transition-state theory on rev-vdW-DF2//r2SCAN+rVV10 gives the reaction H* + H* → H2(g) (recombinative desorption) at two neighbouring atoms of a step's edge (Si-H and Si-H) on Si(001)-(2×1):H with non-rebonded SB steps (4.73 nm² cell) (remark: r2SCAN+rVV10 missed its lab check on barriers; a spin crossing wasn't calculated) a log10 of the rate coefficient for crossing the barrier, in s⁻¹, at 400 °C of -2.2, a log10 of the rate coefficient for crossing the barrier, in s⁻¹, at 600 °C of 1.5, a log10 of the rate coefficient for crossing the barrier, in s⁻¹, at 800 °C of 3.8 and a log10 of the rate coefficient for crossing the barrier, in s⁻¹, at 1000 °C of 5.5.
transition-state theory on ωB97M-V//r2SCAN+rVV10 with a CCSD(T) cluster correction predicts that the reaction O-AlMeCl* + H2O + H2O → O-AlCl(OH)* + CH4 + H2O (co-reactant's ligand exchange; following O-H* + AlMe2Cl → O-AlMeCl* + CH4; the grafted Al is bonded to one O and one OH of the surface) on α-cristobalite SiO₂(101) surface with a single-silanol density of 4.9 nm⁻² (1.63 nm² cell) (remark: r2SCAN+rVV10 missed its lab check on barriers) has a common logarithm of the rate constant in s⁻¹ for the adsorbed reactant to cross the barrier at 100 °C of -3.3, a common logarithm of the rate constant in s⁻¹ for the adsorbed reactant to cross the barrier at 200 °C of -0.1, a common logarithm of the rate constant in s⁻¹ for the adsorbed reactant to cross the barrier at 300 °C of 2.0 and a common logarithm of the rate constant in s⁻¹ for the adsorbed reactant to cross the barrier at 400 °C of 3.5.